Formula	Symmetry	Method	Bulk modulus K [GPa]	lab value
orthorhombic CsNO3	Pnma, #62	r²SCAN+rVV10	25	CsNO3 (P31): bulk modulus 19.2 GPa
tetragonal TiFeNi4Al2	P4/mmm, #123	r²SCAN	180	-
orthorhombic CdS2	Pbca, #61	r²SCAN+rVV10	69	-
rhombohedral HfNb2C2	R-3m, #166	r²SCAN	236	-
tetragonal YNi3	P-4m2, #115	r²SCAN	138	-
Sr5Ta4O15	P-3m1	r²SCAN	137	-
orthorhombic Cs8(N3)7(OH)	Pmm2, #25	r²SCAN	16	-
CsAsSeS5	Pnma	r²SCAN+rVV10	14	-
CaPtSn2	Immm	r²SCAN	79	-
trigonal TlCa3InTe4	P-3m1, #164	r²SCAN	29	-
moganite (SiO2)	-	PBEsol	18	SiO2 (phase not stated): bulk modulus 38 GPa (silica)
rhombohedral HgW2Se2S2	R-3m, #166	r²SCAN	38	-
tetragonal TaGeAs	P4/nmm, #129	LDA	169	-
trigonal Ti2Pt2C	P-3m1, #164	r²SCAN	210	-
FeNiSb6	Pn-3	r²SCAN	89	-
monoclinic TlRhO2(OH)2	P21, #4	r²SCAN+rVV10	152	-